According to r2SCAN, Zr3Co2RhGa3 (P-62m) has a number of 4d electrons per zirconium atom in filled states of 3.1, a mean energy of the filled zirconium 4d states measured from the Fermi level of -2.26 eV, a number of 3d electrons per cobalt atom in filled states of 7.8, a mean energy of the filled cobalt 3d states measured from the Fermi level of -1.96 eV, a number of 4d electrons per rhodium atom in filled states of 8.3 and a mean energy of the filled rhodium 4d states measured from the Fermi level of -2.81 eV.
At the r2SCAN level, the neodymium manganese germanide NdMnGe (P4/nmm) shows a number of 5d electrons per neodymium atom in filled states of 2.3, a mean energy of the filled neodymium 5d states measured from the Fermi level of -1.92 eV, a number of 3d electrons per manganese atom in filled states of 5.5, a mean energy of the filled manganese 3d states measured from the Fermi level of -3.43 eV, a number of 4s electrons per germanium atom in filled states of 1.4 and a mean energy of the filled germanium 4s states measured from the Fermi level of -8.82 eV.
According to r2SCAN, the strontium lanthanum nitride SrLa4N5 (Immm) has a number of 5d electrons per lanthanum atom in filled states of 1.6, a mean energy of the filled lanthanum 5d states measured from the Fermi level of -1.61 eV, a number of 4f electrons per lanthanum atom in filled states of 0.2, a mean energy of the filled lanthanum 4f states measured from the Fermi level of -0.91 eV, a number of 2p electrons per nitrogen atom in filled states of 4.0 and a mean energy of the filled nitrogen 2p states measured from the Fermi level of -1.06 eV.
According to r2SCAN, the lanthanum palladium silicide LaPdSi2 (Cmcm) has a number of 3p electrons per silicon atom in filled states of 2.8 and a mean energy of the filled silicon 3p states measured from the Fermi level of -3.21 eV.
According to r2SCAN, Mn2SiB2 (Cmmm) has a number of 3d electrons per manganese atom in filled states of 5.9, a mean energy of the filled manganese 3d states measured from the Fermi level of -2.93 eV, a number of 3p electrons per silicon atom in filled states of 2.8, a mean energy of the filled silicon 3p states measured from the Fermi level of -5.72 eV, a number of 2p electrons per boron atom in filled states of 2.7 and a mean energy of the filled boron 2p states measured from the Fermi level of -6.18 eV.
According to r2SCAN, Ba5H(BO3)3 (C222_1) has a number of 2p electrons per oxygen atom in filled states of 5.2 and a normalized first moment of the occupied O 2p projected density of states about the VBM of -2.33 eV.
At the r²SCAN+rVV10 level, CuAu-I ordered In0.5Ga0.5As (P-4m2) shows a number of 5s electrons per indium atom in filled states of 1.0, a normalized first moment of the occupied In 5s projected density of states about the VBM of -5.98 eV, a number of 5p electrons per indium atom in filled states of 1.7, a number of 4s electrons per gallium atom in filled states of 1.1, a normalized first moment of the occupied Ga 4s projected density of states about the VBM of -7.03 eV and a number of 4p electrons per gallium atom in filled states of 1.8.
According to r2SCAN, intermetallic ZrTi2Co (Cmcm) has a number of 4d electrons per zirconium atom in filled states of 3.2, a mean energy of the filled zirconium 4d states measured from the Fermi level of -1.65 eV, a number of 3d electrons per titanium atom in filled states of 2.9, a mean energy of the filled titanium 3d states measured from the Fermi level of -1.62 eV, a number of 3d electrons per cobalt atom in filled states of 7.9 and a mean energy of the filled cobalt 3d states measured from the Fermi level of -2.15 eV.
At the r2SCAN level, ordered YGe0.25Si0.75 (Pmm2) shows a number of 3p electrons per silicon atom in filled states of 2.9 and a mean energy of the filled silicon 3p states measured from the Fermi level of -2.98 eV.
At the r²SCAN+rVV10 level, C8H6CuN8 (C2/c) shows a number of 1s electrons per hydrogen atom in filled states of 0.4 and a normalized first moment of the occupied H 1s projected density of states about the VBM of -7.14 eV.
At the r2SCAN level, intermetallic NiRh3In4 (I4/mmm) shows a number of 3d electrons per nickel atom in filled states of 9.0, a mean energy of the filled nickel 3d states measured from the Fermi level of -1.76 eV, a number of 4d electrons per rhodium atom in filled states of 8.5, a mean energy of the filled rhodium 4d states measured from the Fermi level of -2.54 eV, a number of 5s electrons per indium atom in filled states of 1.0 and a mean energy of the filled indium 5s states measured from the Fermi level of -6.97 eV.
At the r²SCAN+rVV10 level, CaInAs (P4/nmm) shows a number of 5s electrons per indium atom in filled states of 1.2, a mean energy of the filled indium 5s states measured from the Fermi level of -5.02 eV, a number of 5p electrons per indium atom in filled states of 1.9, a number of 4s electrons per arsenic atom in filled states of 1.7, a mean energy of the filled arsenic 4s states measured from the Fermi level of -9.90 eV and a number of 4p electrons per arsenic atom in filled states of 4.5.